DFT results

crystal & case & method & remark & adsorbate binding energy E$_b$ (more negative = stronger binding) [eV] \\
\hline
InCl$_3$ adsorbed on H-terminated Si(111), with one H on each top Si atom & not dissociated, surface concentration 0.87E14 cm-2 & RPBE-D3//r2SCAN+rVV10 & not checked against measurements; counts from the monomer, though the vapour can be largely dimers & -0.56 \\